V3CP (Cmcm), -0.5% biaxial strain in the (001) plane / PET-OMat-S (machine-learned potential) / volume per atom: 11.3 Å^3/atom
BaCo6As2 (P4/mmm) / BLYP (remark: doubtful) / volume per atom: 16.9 Å^3/atom
Cd<sub>6</sub>SSe<sub>2</sub>Te<sub>3</sub> (C2/m) / PET-MAD-S 1.6 (machine-learned potential) / volume per atom: 25.0 Å^3/atom
Hg<sub>4</sub>Se<sub>2</sub>Te<sub>3</sub>Zn (R3m) / WC / volume per atom: 31.9 Å^3/atom